Computed values

According to SevenNet-l3i5+D3(BJ) (machine-learned potential), P(S) in In2S2Te (I4_1md) (1 out of 12) has an energy of substitution of 1.71 eV.
According to HSE06, YScFe2CGe2 (Cm) has a N(E) within ~0.2 eV of EF of 0.373 states/eV per atom.
According to HSE06, W(Ta) in K3TaSe2Po2 (Fmm2) (1 out of 4) (remark: doubtful) has a calculated largest spacing between adjacent energy levels near the Fermi level of 0.993 eV.
At the r²SCAN level, Li(Ta) in fergusonite YTaO4 (C2/c) (1 out of 8) shows an a-axis lattice constant of 6.997 Å, a cell parameter along the b axis of 11.04 Å, a lattice parameter c of 5.030 Å, a mean dopant-site bond length (CN = 4) of 2.054 Å and a per-atom volume change ΔV/V0 of 0.939 %.
According to TASK, a slab cut parallel to the (001) plane of LiInF3 (≈13-Å-thick layer, indices in the ordered crystal's lattice basis) has a workfunction of 5.42 eV.
According to r²SCAN, La2Zr2BiSb (Fmm2) has a density ρ of 7.577 g/cm^3, a ⟨dNN⟩ of 3.151 Å and an average distance from Zr to its 12 nearest neighbors of 3.356 Å.
At the PBEsol level, the (10-10) surface of CaZnO2 (P3121) (15.7 Å film) shows a γ_surf of 0.98 J m⁻².
According to r2SCAN+SOC, Pd(Pt) (next to 4 Mo and 8 W) in ordered W1.5Mo1.5Pt (P4mm) (1 out of 8) has a N(E) within ~0.4 eV of EF of 0.767 states/eV per atom.
According to BEEF-vdW, NbSi7N8O4 (P1) (far pair) has a net μ_spin per cell of 2 μB and a maximum site-projected spin moment of 0.733 μB.
According to PBEsol, neutral Zn(La) (12-fold site) in La3ScZn4 (P4/mmm) (simulation box of 32 atoms) has a N(E) within ~0.4 eV of EF of 0.937 states/eV per atom.
According to r²SCAN, Re(Sr) (17-fold site) in monoclinic Sr2SiO4 (1 out of 16) has a net μ_spin per cell of 3 μB.
According to HSE06, the (110) surface of HfRhNiSn (F-43m) (6.7 Å slab) has a N(E) within ~0.2 eV of EF of 0.459 states/eV per atom.
According to r2SCAN+D3(BJ), the (101) surface of Ti5RhPd4 (P4/mmm) (8.4 Å film) has a workfunction of 3.88 eV.
At the r2SCAN+D3(BJ) level, Hg(Al) in Ti2AgAl3 (R-3m) (1 out of 12) shows a N(E) within ~0.4 eV of EF of 0.510 states/eV per atom, a near-EF spin polarization of -28.77 %, a net μ_spin per cell of 8.198 μB and a maximum site-projected spin moment of 0.919 μB.
At the mBEEF level, Te substituting for Cl in RbGeF2Cl (P21/m) (1 in 6) (remark: doubtful: it includes the strain energy of another functional's geometry) shows an energy of substitution of 3.08 eV.
At the PBEsol level, a slab cut parallel to the (11-20) plane of NiF3 (ca. 10 Å thick, outermost fluorine exchanged for hydrogen) shows a maximum site-projected spin moment of 0.862 μB.